Computed values

[r2SCAN] amorphous multicomponent oxide with In, Ga and Zn cations in a mole ratio of 1:1:2, O atom (bonded to 2 Ga and 1 Zn; 3.44 Å from the defect) at interstitial H (charge -1; as H on metal; nearest metals Zn at 1.6 Å, Zn at 1.9 Å, Ga at 2.5 Å, Zn at 2.6 Å and Ga at 3.0 Å) (remark: such values missed their lab check; a learned potential made the glass; usually not the lowest form at this charge): quadrupole coupling C_Q of ¹⁷O = 5.76 MHz, field-gradient asymmetry η = 0.28
[rev-vdW-DF2] bare AlN(10-10), ordered monolayer of the phosphonic acid C2H7O3P (R-PO(OH)2 → RPO3H* + H*, R = ethyl, H* on a surface anion), 2.59 molecules per nm², 2 per cell (remark: not checked against measurements; protons moved, so the layer isn't quite the equation's product): reaction energy per molecule (from the uncoated surface and the gas, negative if favourable) = -6.57 eV, reaction energy per area (from the uncoated surface and the gas, negative if favourable) = -17.0 eV/nm²